Calculated properties

* BaNi(PO4)2 (P-3): r2SCAN+U single-axis rms displacement u_rms (Ba, 298 K) 0.090 angstrom, single-axis rms displacement u_rms (Ni, 298 K) 0.059 angstrom, single-axis rms displacement u_rms (P, 298 K) 0.064 angstrom, single-axis rms displacement u_rms (O, 298 K) 0.086 angstrom
* Mg4B6O12Se (I-43m): DFT-r2SCAN single-axis rms displacement u_rms (Mg, 298 K) 0.081 angstrom, single-axis rms displacement u_rms (B, 298 K) 0.064 angstrom, single-axis rms displacement u_rms (O, 298 K) 0.073 angstrom, single-axis rms displacement u_rms (Se, 298 K) 0.083 angstrom
* manganese iron silicide (MnFeSi) (P-62m): DFT-r2SCAN single-axis rms displacement u_rms (Mn, 298 K) 0.075 angstrom, single-axis rms displacement u_rms (Fe, 298 K) 0.066 angstrom, single-axis rms displacement u_rms (Si, 298 K) 0.072 angstrom
* Na3ScCl6 (P21/c): DFT-r2SCAN single-axis rms displacement u_rms (Na, 298 K) 0.188 angstrom, single-axis rms displacement u_rms (Sc, 298 K) 0.120 angstrom, single-axis rms displacement u_rms (Cl, 298 K) 0.159 angstrom
* LiAlC2N4 (Pbcn): DFT-r2SCAN single-axis rms displacement u_rms (Li, 298 K) 0.130 angstrom, single-axis rms displacement u_rms (Al, 298 K) 0.071 angstrom, single-axis rms displacement u_rms (C, 298 K) 0.077 angstrom, single-axis rms displacement u_rms (N, 298 K) 0.088 angstrom
* AlBiTeO6 (P312): DFT-r2SCAN single-axis rms displacement u_rms (Bi, 298 K) 0.075 angstrom, single-axis rms displacement u_rms (Al, 298 K) 0.067 angstrom, single-axis rms displacement u_rms (Te, 298 K) 0.056 angstrom, single-axis rms displacement u_rms (O, 298 K) 0.079 angstrom
* GaBa3S4Cl (Pnma): r2SCAN+rVV10 single-axis rms displacement u_rms (Ba, 298 K) 0.111 angstrom, single-axis rms displacement u_rms (Ga, 298 K) 0.094 angstrom, single-axis rms displacement u_rms (S, 298 K) 0.117 angstrom, single-axis rms displacement u_rms (Cl, 298 K) 0.135 angstrom
* CsVOF3 (Pbam): r2SCAN+U single-axis rms displacement u_rms (Cs, 298 K) 0.144 angstrom, single-axis rms displacement u_rms (V, 298 K) 0.099 angstrom, single-axis rms displacement u_rms (O, 298 K) 0.155 angstrom, single-axis rms displacement u_rms (F, 298 K) 0.139 angstrom
* thallium cadmium iodide (Tl4CdI6) (P4/mnc): r2SCAN+rVV10 single-axis rms displacement u_rms (Tl, 298 K) 0.193 angstrom, single-axis rms displacement u_rms (Cd, 298 K) 0.170 angstrom, single-axis rms displacement u_rms (I, 298 K) 0.147 angstrom
* MnCs2P2O7 (Pnma): r2SCAN+U single-axis rms displacement u_rms (Cs, 298 K) 0.146 angstrom, single-axis rms displacement u_rms (Mn, 298 K) 0.110 angstrom, single-axis rms displacement u_rms (P, 298 K) 0.113 angstrom, single-axis rms displacement u_rms (O, 298 K) 0.154 angstrom
* RbCdCl3 (Pnma): r2SCAN+rVV10 single-axis rms displacement u_rms (Rb, 298 K) 0.150 angstrom, single-axis rms displacement u_rms (Cd, 298 K) 0.136 angstrom, single-axis rms displacement u_rms (Cl, 298 K) 0.139 angstrom
* Dy-Ga compound DyGa (Cmcm): DFT-r2SCAN single-axis rms displacement u_rms (Dy, 298 K) 0.086 angstrom, single-axis rms displacement u_rms (Ga, 298 K) 0.088 angstrom
* SrCa4P8 (C2/m): DFT-r2SCAN single-axis rms displacement u_rms (Sr, 298 K) 0.099 angstrom, single-axis rms displacement u_rms (Ca, 298 K) 0.097 angstrom, single-axis rms displacement u_rms (P, 298 K) 0.085 angstrom
* copper indium fluoride (CuInF6) (R-3): DFT-r2SCAN single-axis rms displacement u_rms (Cu, 298 K) 0.076 angstrom, single-axis rms displacement u_rms (In, 298 K) 0.081 angstrom, single-axis rms displacement u_rms (F, 298 K) 0.110 angstrom
* magnesium cobalt oxide (Mg2Co3O8) (P-1): r2SCAN+U single-axis rms displacement u_rms (Mg, 298 K) 0.076 angstrom, single-axis rms displacement u_rms (Co, 298 K) 0.056 angstrom, single-axis rms displacement u_rms (O, 298 K) 0.071 angstrom
* BiMgO5P (P21/c): DFT-r2SCAN single-axis rms displacement u_rms (Bi, 298 K) 0.075 angstrom, single-axis rms displacement u_rms (Mg, 298 K) 0.078 angstrom, single-axis rms displacement u_rms (P, 298 K) 0.067 angstrom, single-axis rms displacement u_rms (O, 298 K) 0.092 angstrom